First-principles data

[mBEEF] Nb₂CrRu in P4/mmm, no. 123: density of electronic states g(E) within roughly 0.2 eV on either side of the Fermi level = 0.405 states/eV per atom, Fermi velocity averaged over the Fermi surface = 4.290 10⁵ m/s
[BEEF-vdW] V₃Ga₂(100) surface in P4/mbm, no. 127, 13.0 Å film: density of electronic states g(E) within roughly 0.2 eV on either side of the Fermi level = 0.880 states/eV per atom
[PBEsol] SrRhZn(010) surface in Pnma, no. 62, 9.0 Å film: density of electronic states g(E) within roughly 0.2 eV on either side of the Fermi level = 0.419 states/eV per atom
[r²SCAN+D3(BJ)-ATM] Ca₅AuZn₄(110) surface in P4/mmm, no. 123, 10.2 Å film: density of electronic states g(E) within roughly 0.2 eV on either side of the Fermi level = 0.792 states/eV per atom
[AM05] Ni₃AuInBi(112̄0) surface in P3m1, no. 156, 8.8 Å film: density of electronic states g(E) within roughly 0.2 eV on either side of the Fermi level = 0.745 states/eV per atom
[PBEsol] Ti₄AgZn(110) surface in P4/mmm, no. 123, 8.3 Å film: density of electronic states g(E) within roughly 0.2 eV on either side of the Fermi level = 1.602 states/eV per atom
[PBEsol+SOC] MnNi₃Ga₂(101̄0) surface in P3̄m1, no. 164, 3.5 Å film: density of electronic states g(E) within roughly 0.2 eV on either side of the Fermi level = 0.686 states/eV per atom, largest local spin magnetic moment μ_spin = 3.502 μB, magnitude of the largest atomic orbital magnetic moment = 0.024 μB
[PBEsol] MgSc₆Ir₅(001) surface in Immm, no. 71, 13.7 Å film: density of electronic states g(E) within roughly 0.2 eV on either side of the Fermi level = 0.632 states/eV per atom
[PBEsol] Nb₅Ir₄Rh(101) surface in P4/mmm, no. 123, 11.2 Å film: density of electronic states g(E) within roughly 0.2 eV on either side of the Fermi level = 0.834 states/eV per atom
[vdW-DF2] MnPdS₂(112̄0) surface in R3̄m, no. 166, 6.2 Å film: density of electronic states g(E) within roughly 0.2 eV on either side of the Fermi level = 0.440 states/eV per atom, spin polarisation near the Fermi level = 21.86 %, largest local spin magnetic moment μ_spin = 3.616 μB
[LDA] Ag2CuAl2 in Imm2, (010) surface, 3.8 Å film (remark: doubtful): density of electronic states g(E) within roughly 0.2 eV on either side of the Fermi level = 0.341 states/eV per atom
[AM05] Au₂Cu₃(110) surface in I4/mmm, no. 139, 8.6 Å film: density of electronic states g(E) within roughly 0.2 eV on either side of the Fermi level = 0.303 states/eV per atom
[HSE06] Ti₄C(101̄1) surface in R3̄m, no. 166, 7.7 Å film: density of electronic states g(E) within roughly 0.2 eV on either side of the Fermi level = 0.592 states/eV per atom
[BEEF-vdW] ZrCoPt₂, (100)-oriented slab, about 8 Å thick ({110} on the underlying tetragonal axes): density of electronic states g(E) within roughly 0.2 eV on either side of the Fermi level = 0.889 states/eV per atom, spin polarisation near the Fermi level = -38.58 %, largest local spin magnetic moment μ_spin = 1.775 μB
[PBEsol] MgHfSn2 in R-3m: density of electronic states g(E) within roughly 0.2 eV on either side of the Fermi level = 0.392 states/eV per atom, Fermi velocity averaged over the Fermi surface = 7.713 10⁵ m/s
[r²SCAN] MnCo₄Ga₅(110) surface in P4/mmm, no. 123, 5.9 Å film (remark: doubtful: the cell isn't fully relaxed): density of electronic states g(E) within roughly 0.2 eV on either side of the Fermi level = 0.546 states/eV per atom, spin polarisation near the Fermi level = -17.98 %, largest local spin magnetic moment μ_spin = 4.119 μB
[HSE06] MoNiCu₂(110) surface in P4mm, no. 99, 7.3 Å film: density of electronic states g(E) within roughly 0.2 eV on either side of the Fermi level = 0.477 states/eV per atom
[HSE06] Pd₈Al₂Sb(110) surface in C2/m, no. 12, 11.6 Å film: density of electronic states g(E) within roughly 0.2 eV on either side of the Fermi level = 0.293 states/eV per atom
[r²SCAN+SOC] CaRuRhC₂(100) surface in I4̄m2, no. 119, 7.4 Å film: density of electronic states g(E) within roughly 0.2 eV on either side of the Fermi level = 0.292 states/eV per atom
[LDA] Ni₃P(001) surface in Cmcm, no. 63, 6.6 Å film: density of electronic states g(E) within roughly 0.2 eV on either side of the Fermi level = 0.731 states/eV per atom
[PBEsol] Ag7Al3 in P-1 (remark: doubtful): density of electronic states g(E) within roughly 0.2 eV on either side of the Fermi level = 0.237 states/eV per atom
[r²SCAN] Ti10Sn7 in P-31m, (10-10) surface, 14.1 Å film: density of electronic states g(E) within roughly 0.2 eV on either side of the Fermi level = 1.001 states/eV per atom
[N12] IrBiO4 in P21/c, (001) surface, 11.0 Å film: density of electronic states g(E) within roughly 0.2 eV on either side of the Fermi level = 0.621 states/eV per atom
[WC] CoCuAl2 in Fm-3m, (110) surface, 10.2 Å film: density of electronic states g(E) within roughly 0.2 eV on either side of the Fermi level = 0.608 states/eV per atom
[LDA] SrAu₂ZnSn(100) surface in I4̄m2, no. 119, 6.6 Å film (remark: doubtful): density of electronic states g(E) within roughly 0.2 eV on either side of the Fermi level = 0.506 states/eV per atom
[LDA] Y2RhNiAl in Imm2, (100) surface, 4.1 Å film (remark: doubtful): density of electronic states g(E) within roughly 0.2 eV on either side of the Fermi level = 0.786 states/eV per atom
[r²SCAN] ZrNiBi(110) surface in F4̄3m, no. 216, 8.8 Å film: density of electronic states g(E) within roughly 0.2 eV on either side of the Fermi level = 0.482 states/eV per atom
[PBEsol] BaGdO₂(112̄0) surface in R3̄m, no. 166, 3.5 Å film: density of electronic states g(E) within roughly 0.2 eV on either side of the Fermi level = 0.589 states/eV per atom, spin polarisation near the Fermi level = 15.45 %, largest local spin magnetic moment μ_spin = 6.794 μB
[r²SCAN] HfPt₇(100) surface in I4/mmm, no. 139, 7.9 Å film: density of electronic states g(E) within roughly 0.2 eV on either side of the Fermi level = 0.900 states/eV per atom
[r²SCAN] Mg₃Ge₂(100) surface in P4₃2₁2, no. 96, 8.0 Å film: density of electronic states g(E) within roughly 0.2 eV on either side of the Fermi level = 0.148 states/eV per atom
[PBEsol] TaPt5 in Cmmm, (010) surface, 11.8 Å film: density of electronic states g(E) within roughly 0.2 eV on either side of the Fermi level = 0.715 states/eV per atom
[PBEsol] Sr₂AuCu in P2₁/m, no. 11: density of electronic states g(E) within roughly 0.2 eV on either side of the Fermi level = 0.535 states/eV per atom